Calculated properties

formula  case  method  remark  energy cost of moving the O atom from the film into the electrode [eV]
a shorted capacitor of polar (Pca21) ZrO2 (001) between W(110) electrodes  8 cation planes thick, bcc W strained to fit the film, abrupt single-domain model, polarization counted from cubic fluorite, polarized from bottom to top, with one O moved from the film's outermost layer into the electrode at the top interface, one per 80 Å², neutral cell  r²SCAN+rVV10  this method missed its lab check  3.17
shorted metal-ferroelectric-metal structure of Pca2_1 Hf0.5Zr0.5O2(001) with Ti(0001) as top and bottom electrodes  8 cation planes thick, ordered alloy, hcp Ti strained to fit the film, abrupt single-domain model, polarization counted from cubic fluorite, polarized from bottom to top, with one O moved from the film's outermost layer into the electrode at the top interface, one per 79 Å², neutral cell  RPBE on r²SCAN+rVV10 geometries  the same calculation in r2SCAN+rVV10 missed its lab check; the film became distorted at an interface  -0.40
zero-bias junction of FE HfO2(001) (Pca2_1) with Ti-terminated TiN(111) on both sides  8 cation planes thick, rock-salt TiN strained to fit the film, abrupt single-domain model, polarization counted from cubic fluorite, polarized from bottom to top, with one O moved from the film's outermost layer into the electrode at the top interface, one per 79 Å², neutral cell  PBEsol with a finer k-mesh on r²SCAN+rVV10 geometries  the same calculation in r2SCAN+rVV10 missed its lab check; an electrode reconstructed; the defect may be spread over several sites  -0.02
zero-bias junction of FE HfO2(001) (Pca2_1) with O-terminated RuO2(100) on both sides  8 cation planes thick, rutile RuO2 strained to fit the film, abrupt single-domain model, polarization counted from cubic fluorite, polarized from bottom to top, with one O moved from the film's outermost layer into the electrode at the bottom interface, one per 79 Å², neutral cell  PBEsol with a finer k-mesh on r²SCAN+rVV10 geometries  the same calculation in r2SCAN+rVV10 missed its lab check; an electrode reconstructed  3.71
shorted metal-ferroelectric-metal structure of Pca2_1 Hf0.5Zr0.5O2(001) with Au(111) as top and bottom electrodes  8 cation planes thick, ordered alloy, fcc Au strained to fit the film, abrupt single-domain model, polarization counted from cubic fluorite, polarized from bottom to top, with one O moved from the film's outermost layer into the electrode at the top interface, one per 79 Å², neutral cell  PBEsol on r²SCAN+rVV10 geometries  the same calculation in r2SCAN+rVV10 missed its lab check; an electrode reconstructed; the defect may be spread over several sites  3.59